Calculations on YAgSSe in R-3m, rhombohedral with PBEsol yield a single-crystal elastic constant C33 of 98.56 GPa, a single-crystal elastic constant C44 of 26.06 GPa, a polycrystalline Poisson's ratio ν (Hill average) of 0.376, a vL (polycrystal) of 4.103 km/s, a polycrystalline shear wave velocity of 1.831 km/s and a Debye temperature from elastic constants of 218.4 K.
Calculations on Al2GeTe in I-42d, tetragonal (+0.75% shear strain between [100] and [001]) with r²SCAN yield an εs of 12.4.
Calculations on YAuF6 in R-3 with WC (remark: doubtful: it relaxed to a cell whose proportions differ from the given one's by over 8%) yield an average DOS within approximately ±0.2 eV of the Fermi level of 1.131 states/eV per atom.
Calculations on Cd2Mg2STe3 in Pmm2, orthorhombic with PBEsol yield a bulk modulus of 42 GPa.